{"compound": "MgBe₂ZnS₄", "space_group": "P-42m, #111", "method": "SevenNet-0 (machine-learned potential)", "cell volume per atom [Å3/atom]": 17.9}
{"compound": "V5TaIr2", "space_group": "P-4m2", "method": "SevenNet-l3i5 (machine-learned potential)", "cell volume per atom [Å3/atom]": 14.4}
{"compound": "TlSrSCl", "space_group": "R3m", "method": "r2SCAN meta-GGA", "cell volume per atom [Å3/atom]": 31.2}
{"compound": "Mn₄Ru₂Al₃Ga₃", "space_group": "I4/mmm, #139", "method": "r2SCAN+rVV10", "cell volume per atom [Å3/atom]": 13.5}